First-principles data

the reaction cyclo[CH2CHCHCHCHCH]* → C6H6* + H* on tetragonal WSi2(112) was studied in non-spin-polarized r2SCAN+rVV10//rev-vdW-DF2 (remark: the same calculation in rev-vdW-DF2 missed its lab check; these minima needn't be the lowest), where its forward barrier height from the neighbouring reactant-side minimum to the transition state equals 0.285 eV and its activation energy for the back reaction from the local minimum just after the saddle point equals 0.623 eV.